## amorphous InGaZnO4, Ga atom (bonded to 4 O; 2.15 Å from the defect) at an O vacancy (charge +2; the missing O was bonded to 1 Ga and 2 Zn; nearest metals Zn at 1.9 Å, Ga at 2.1 Å, Zn at 2.6 Å, Zn at 2.8 Å and Zn at 3.3 Å)
r²SCAN results
remark: such values missed their lab check; a learned potential made the glass
⁷¹Ga quadrupole coupling C_Q (eQV_zz/h): 35.4 MHz
electric field gradient asymmetry parameter: 0.09